1. Be2SiO4 (R-3): r2SCAN meta-GGA mean Bader charge (Be) 1.77 e, mean Bader charge (Si) 3.33 e, mean Bader charge (O) -1.72 e